{"formula": "B2 O6 Sr1 Ti1", "sg": "R-3", "case": "(0001) facet, outermost layer half a plane of Sr, subsurface BO3", "xc": "DFT (r2SCAN)", "surface energy [J/m²]": 0.9}